Calculated properties

Crystal  Space group  Theory  Average K-site bond length (6 nearest neighbors) [Å]
Rb2KInI4  P2/m  r²SCAN  3.556
Na2K3Br5  C2/m  r²SCAN  3.249